At the DFT-PBE level, WMoRu6 [P-6m2] (+1% uniaxial strain along [0001]) shows an atomic volume of 14.3 Å^3/atom.
According to PET-OMat-S (machine-learned potential), Hf₃SiTa₂ [P6₃/mmc] has a formation energy from the elements of 0.05 eV per atom.